{"formula": "HgSnSe", "sg": "P3m1", "xc": "r2SCAN+rVV10", "remark": "without LO-TO splitting", "highest zone-center phonon [cm-1]": 131}
{"formula": "AgAuF2", "sg": "R-3m", "xc": "DFT (r2SCAN)", "remark": "has imaginary modes; without LO-TO splitting", "highest zone-center phonon [cm-1]": 446}